{"compound": "CuCaF₄(101) surface", "space_group": "I4/mcm", "method": "r²SCAN+U+rVV10", "surface energy [J/m²]": 0.9}
{"compound": "RhTiGe(101) surface", "space_group": "Ima2", "method": "r²SCAN", "surface energy [J/m²]": 1.7}
{"compound": "Ti₃GaN₄(110) surface", "space_group": "Pm-3m", "method": "r²SCAN+rVV10", "surface energy [J/m²]": 1.3}
{"compound": "α-Zr", "space_group": "P63/mmc", "system": "(21-30) surface", "method": "r²SCAN", "surface energy [J/m²]": 1.8, "experimental value": "Zr (α (hcp), P63/mmc): mean surface energy = 1.9 J/m²"}
{"compound": "Zr₈C₄O₃(01-12) surface", "space_group": "R-3m", "method": "LDA", "surface energy [J/m²]": 1.9}
{"compound": "Sn₂AgNi(01-12) surface", "space_group": "P-3m1", "system": "spin polarization neglected", "method": "r²SCAN", "surface energy [J/m²]": 1.0}
{"compound": "Zn₂Ge₂AsP₃(210) surface", "space_group": "C2", "method": "r²SCAN", "surface energy [J/m²]": 0.9}
{"compound": "CaScPd2", "space_group": "Fm-3m", "system": "(110) surface", "method": "r²SCAN", "surface energy [J/m²]": 0.9}
{"compound": "MoUC₂(103) surface", "space_group": "Pnma", "method": "GGA-PBEsol", "surface energy [J/m²]": 2.9}
{"compound": "YCu6Al6", "space_group": "Immm", "system": "(103) surface", "method": "r²SCAN", "surface energy [J/m²]": 1.7}
{"compound": "ZnRu₄P₂(201) surface", "space_group": "Pnma", "method": "RPBE", "surface energy [J/m²]": 1.5}
{"compound": "Ag₃GeTe₄(110) surface", "space_group": "I-42m", "method": "r²SCAN+rVV10", "surface energy [J/m²]": 0.4}
{"compound": "SnHgAg₂SeS₃(001) surface", "space_group": "Cm", "method": "r²SCAN", "surface energy [J/m²]": 0.3}
{"compound": "Hg₄Se₃S(210) surface", "space_group": "Pmn2₁", "method": "r²SCAN+rVV10", "remark": "perhaps lowered by a distortion", "surface energy [J/m²]": 0.3}
{"compound": "β-dipotassium chromate(011) surface", "system": "spin polarization neglected", "method": "r²SCAN+rVV10", "surface energy [J/m²]": 0.5}
{"compound": "CsHgBi", "space_group": "P63/mmc", "system": "(11-22) surface", "method": "RPBE", "remark": "perhaps lowered by a distortion", "surface energy [J/m²]": 0.1}
{"compound": "L21 AlTiZr₂(100) surface", "method": "r²SCAN", "surface energy [J/m²]": 1.7}
{"compound": "Ga₂Mn(1-10) surface", "space_group": "P-1", "method": "r²SCAN", "surface energy [J/m²]": 0.9}
{"compound": "Ni₂₁Hf₂B₆(100) surface", "space_group": "Fm-3m", "system": "spin polarization neglected", "method": "GGA-PBEsol", "surface energy [J/m²]": 2.9}
{"compound": "thallium antimony ditelluride(0001) surface", "space_group": "R-3m", "method": "r²SCAN+rVV10", "surface energy [J/m²]": 0.3}
{"compound": "NiAs-type vanadium monophosphide(10-12) surface", "method": "r²SCAN+rVV10", "surface energy [J/m²]": 2.3}
{"compound": "C4P2F12", "space_group": "P-1", "system": "(100) surface", "method": "r²SCAN+rVV10", "surface energy [J/m²]": 0.1}
{"compound": "Hf₁₅CrO₃₂(1-11) surface", "space_group": "P1", "method": "r²SCAN", "remark": "may be polar", "surface energy [J/m²]": 1.5}
{"compound": "Ti3TaN2", "space_group": "Cmcm", "system": "(010) surface", "method": "r²SCAN", "surface energy [J/m²]": 2.7}